We ran DFT-r2SCAN on NpPbCsO6 (space group Imma, orthorhombic) and found that its V/N is 18.6 Å^3/atom. When TlBe2MoF8 (space group R-3) is calculated with r2SCAN+U, the electron effective mass is 0.81 mₑ. We ran DFT-r2SCAN on Np3CrNa3S8 (space group R-3m, rhombohedral) and found that its on-site magnetic moment m_Cr is 2.95 μ_B and its on-site magnetic moment m_Np is 3.41 μ_B. We ran DFT-HSE06 on Cr4SiSe8 (space group F-43m, cubic) and found that its computed direct band gap is 0.76 eV. We ran DFT-r2SCAN on Sc6InBi (space group P4/mmm) and found that its volume-specific absorption cross-section σ_abs/V of a small sphere in H₂O (400–700 nm) is 18 μm²/μm³ and its volume-specific absorption cross-section σ_abs/V of a small sphere in H₂O (700–1350 nm) is 7.8 μm²/μm³. When Fe3CuCs2F12 (space group P-1, triclinic) is calculated with r2SCAN+U, the spin splitting between the valence band edges is 1.01 eV and the opposite-spin conduction band edge above the CBM is 0.36 eV. When K4BiH (space group Cmcm) is calculated with DFT-HSE06, the computed direct band gap is 1.45 eV, the computed Eg^SOC is 1.09 eV and the computed Eg^dir (with SOC) is 1.09 eV. We ran DFT-r2SCAN on CoNi (space group Pmmn) and found that its magnetic moment per atom is 1.29 μB per atom. When Co0.5Ni0.5 (alloy, Fm-3m) is measured, the saturation moment per atom is 1.14 μB. We ran DFT-r2SCAN on AlPd6Fe (space group Cmmm, orthorhombic) and found that its Fe 3d contribution to N(EF) in states per eV per Fe atom is 0.59, its Pd 4d contribution to N(EF) in states per eV per Pd atom is 0.36 and its Al 3p contribution to N(EF) in states per eV per Al atom is 0.13. We ran DFT-r2SCAN on Ni12MnSi3 (space group P4/mmm, tetragonal) and found that its D(EF) is 0.61 per eV per atom. When Pd3Au2Bi (space group Cmmm) is calculated with DFT-r2SCAN, the reflectance dip wavelength is 720 nm and the reflectance at the local minimum of the reflection spectrum is 58 %. When Ni2SrGeP (space group I4mm, tetragonal) is calculated with DFT-r2SCAN, the ⟨V_Bader⟩(Sr) is 17.4 Å³, the ⟨V_Bader⟩(Ni) is 13.5 Å³, the ⟨V_Bader⟩(Ge) is 20.2 Å³ and the ⟨V_Bader⟩(P) is 20.1 Å³.